DFT results

formula, case, functional, remark, ΔEB(Cu 2p3/2) relative to the substrate line [eV], initial-state Cu 2p3/2 chemical shift referenced to the substrate signal [eV], Cu 2p3/2 final-state shift vs. the substrate line [eV]
clean Cu2O(111), "surface Cu atom (bonded to O, and to O of the adsorbate; 0.6 Å below the adsorbate-free surface's top heavy atom) beside reacted CF3COOH (split into C2F3O2 (on Cu) and H (on O)), coverage 0.81 per nm²", r2SCAN ΔSCF on r2SCAN+rVV10 geometries, "its lab check passed, but had no case like this; another termination may be more stable; the surface is metastable, as it has a lower form; includes a rearrangement of the slab; other products may be lower; less sure for a transition metal in a compound", 0.19, -0.13, 0.32